DFT results

Task: estimate the r2SCAN+SOC result for orthorhombic AuIn (space group Pnma) (remark: doubtful: it includes the strain energy of another functional's geometry).
Answer: formation energy -0.27 eV atom⁻¹
Experimentally, AuIn (phase not stated) has a formation enthalpy of -10.8 kcal/mol (298.15 K).

Task: estimate the DFT (PBEsol) result for Hf2GaC (space group R-3m).
Answer: formation energy -0.80 eV atom⁻¹

Q: What does SG4 give for monoclinic ScInTeSe (space group Pm) (1:1 superlattice)?
A: The formation energy is -0.97 eV atom⁻¹.

Task: estimate the PET-OMat-S (machine-learned potential) result for rhombohedral Ba$_{2}$PtAu (space group R3m).
Answer: formation energy -0.63 eV atom⁻¹

Task: estimate the DFT (r2SCAN) result for orthorhombic Ta$_{6}$WIr$_{5}$ (space group Cmmm).
Answer: formation energy -0.45 eV atom⁻¹

Q: What does optPBE-vdW give for hexagonal BaCaSi$_{4}$ (space group P6/mmm) (2:2 superlattice)?
A: The formation energy is -0.32 eV atom⁻¹.

Q: What does hybrid DFT (HSE06) give for tetragonal Pd$_{4}$NiCu$_{3}$ (space group P4/mmm) (remark: doubtful: it includes the strain energy of another functional's geometry)?
A: The formation energy is -0.22 eV atom⁻¹.

Task: estimate the LAK result for WNi3 (space group P4/mmm) (remark: doubtful: it includes the strain energy of another functional's geometry).
Answer: formation energy 0.20 eV atom⁻¹